Simulation summary

With r2SCAN-D4//ωB97X-D3(BJ), we obtain for the gas-phase ion-pair formation e⁻ + MoO(Me-amd) → MoO⁺ + Me-amd⁻ + e⁻ (Me-amd: N,N'-dimethylacetamidinato) (remark: not checked against measurements; a ground state's spin is unsure) a thermochemical threshold energy at 0 K of 10.49 eV.
Calculations on one Sc atom on free-standing monolayer 1H-WS2 with two S vacancies, one in each face and as close as they can be with RPBE on r2SCAN+rVV10 geometries (remark: the same calculation in r2SCAN+rVV10 missed its lab check) yield a binding energy (at its deepest site, against the free atom, positive if bound) of 3.59 eV, an energy relative to the free atom (at the transition state for passing through) of 1.84 eV, an energy relative to an adatom on the pristine sheet (at its deepest site) of -2.41 eV and an energy relative to an adatom on the pristine sheet (at the transition state for passing through) of 3.03 eV.
With r2SCAN, we obtain for Mn at the coincidence interface of Cu(111) with Ta-terminated WC-type TaN(0001) (substituting on the most open Cu site, one solute atom per 0.66 nm², matched at 4:3 surface cells, rotated by 30°, TaN strained by -0.6% and -0.6%) (remark: not checked against measurements; an idealized interface, with no sites tried inside the TaN) a segregation energy from a substitutional site in bulk Cu (negative if bound) of -0.02 eV.
Calculations on an N atom (in ClH7HfN3Si; bonded to H, Si and Hf) of the adsorbed product of the step Hf-N-H* + SiH2Cl2 → Hf-N-SiH2Cl* + HCl (earlier: HfCl4 binds at N-H and loses Cl as HCl, then NH3 replaces the grafted group's Cl with NH2, releasing HCl (three times)) on β-Si3N4(0001) (6.0 NH2/nm², 6.0 NH/nm²) (coverage 0.67 per nm²) with PBEsol ΔSCF on r2SCAN+rVV10 geometries (remark: not checked against measurements; the product may have lower forms) yield a core-level N 1s binding-energy shift (relative to N bonded to 3 H in gaseous NH3) of -5.44 eV.
Calculations on an O atom (bonded to 2 Ga and 1 Zn; 2.83 Å from the defect) at interstitial H (charge -1; as H on metal; nearest metals In at 1.8 Å, Zn at 2.2 Å, Zn at 2.9 Å, Zn at 2.9 Å and Ga at 3.1 Å) in amorphous multicomponent oxide with In, Ga and Zn cations in a mole ratio of 1:3:2 with r2SCAN (remark: such values missed their lab check; a learned potential made the glass; usually not the lowest form at this charge; includes a lasting rearrangement of the glass) yield a quadrupole coupling C_Q of ¹⁷O of 5.40 MHz and a field-gradient asymmetry η of 0.34.
Calculations on the first TS on the Si-N cleavage pathway for H2PO4⁻ attack on the silicon nitride model cluster Si(NHSiH3)3-NH2 (solvent: water) (3 further explicit waters, etchant at 1 mol/L, associative path; at this point: Si-O forms) with ωB97M-V/SMD//B3LYP-D4 yield a Si-N Wiberg bond order (bond to the leaving group) of 0.55, an intrinsic atomic orbital charge on the central Si of 1.72 e, an intrinsic atomic orbital charge on the leaving N of -0.78 e and a Si-O Wiberg bond order (forming bond) of 0.21.
Calculations on N_i migration in body-centered cubic W (path: the lowest for long-range travel) with r2SCAN (remark: the same calculation in PBEsol missed its lab check) yield a lowest principal value of the saddle's elastic dipole less the ground state's orientation average (positive if it expands the crystal) of -1.6 eV, a middle principal value of the saddle's elastic dipole less the ground state's orientation average (positive if it expands the crystal) of 5.3 eV and a highest principal value of the saddle's elastic dipole less the ground state's orientation average (positive if it expands the crystal) of 5.3 eV.
Calculations on the aqueous conversion of [Co(C3H5NO2S)(H2O)3] (octahedral, quartet, ligand bound by 1 amine N, 1 carboxyl O and 1 thiol S) to [Co(C3H5NO2S)(H2O)2] (trigonal bipyramidal, quartet, ligand bound by 1 amine N, 1 carboxyl O and 1 thiol S) (balanced by liquid water; ligand, in any protonation state: L-cysteinate) with r2SCAN-D4/SMD//B3LYP-D4 with no outer waters (remark: not checked against measurements) yield a standard Gibbs energy change at 25 °C of 0.9 kJ/mol.
With RPBE//r2SCAN+rVV10, we obtain for the reaction O-H* + MoOCl4 → O-MoOCl3* + HCl (first ligand exchange) on hydroxylated α-Al2O3(0001), with 15.3 bridging OH per nm² (1.37 nm² cell) (remark: not checked against measurements) an adsorption energy before reaction (negative if bound) of 0.53 eV, a reaction energy (from the separated reactants to the separated products) of 0.40 eV, a reaction energy (from the separated reactants to the separated products, at the best site found) of 0.53 eV, a reaction energy (from the separated reactants to the adsorbed products, before desorption) of 0.39 eV and a desorption energy of the gaseous product of 0.02 eV.
Calculations on the 96 O atoms in amorphous InGaZnO4 (cooled at 270 K/ps) (defect-free, quenched sample 4) with r2SCAN (remark: not checked against measurements; a learned potential made the glass) yield a mean initial-state O 1s binding-energy shift (of the 5 bonded to 1 In and 3 Ga, relative to the mean of all) of 0.25 eV, a mean initial-state O 1s binding-energy shift (of the 7 bonded to 1 In, 1 Ga and 1 Zn, relative to the mean of all) of -0.27 eV, a mean initial-state O 1s binding-energy shift (of the 7 bonded to 1 In, 1 Ga and 2 Zn, relative to the mean of all) of 0.12 eV and a mean initial-state O 1s binding-energy shift (of the 5 bonded to 1 In and 3 Zn, relative to the mean of all) of -0.14 eV.
With ωB97M-V without VV10//ωB97X-D3(BJ), we obtain for gaseous Nb(OH)4 (name: tetrahydroxoniobium) (remark: not checked against measurements) a mean static electronic polarizability of 8.93 Å³.
Calculations on Al(NMe2)3 adsorbed on Ru(0001), with a full layer of H in fcc hollows (coverage 0.99 per nm², intact) with r2SCAN+rVV10 (remark: a bond of the surface opens) yield a deformation energy of the surface of 0.93 eV, a deformation energy of the adsorbate of 2.04 eV, an interaction energy of the deformed adsorbate and surface of -4.13 eV and a nonlocal dispersion term of the adsorption energy of -1.05 eV.
With HSE06 on r2SCAN geometries, we obtain for interstitially incorporated Na in amorphous SiO2 (Fermi level at mid-gap) (remark: not checked against measurements; a learned potential made the glass) a most stable charge state of 1 e.
Calculations on the reaction Ti(cyclo[CCHCHCHCH])(N(CH3)2)3* → Ti(N(CH3)2)3* + cyclo[CCHCHCHCH]* on Al-terminated γ-TiAl(110) with rev-vdW-DF2 (remark: this method missed its lab check; a lower path, on which other bonds change too, may exist; the barrier may be too low, as DFT didn't follow the whole path) yield an activation barrier from the adsorbed reactant of 0.59 eV.
Calculations on the gas-phase dissociation GeH2(OMe)⁺ → GeH(OMe) + H⁺ with ωB97M-V//ωB97X-D3(BJ) (remark: not checked against measurements) yield a dissociation energy at 0 K of 7.89 eV.
Calculations on the aqueous species WO2Cl(OH)3²⁻ (distorted octahedral, singlet) with ωB97M-V/SMD//B3LYP-D4 with no outer waters yield a HOMO energy of -9.392 eV, a LUMO energy (may be a diffuse state) of 0.913 eV, a continuum solvation energy of -834.6 kJ/mol and a dipole moment (about the center of mass) of 3.25 D.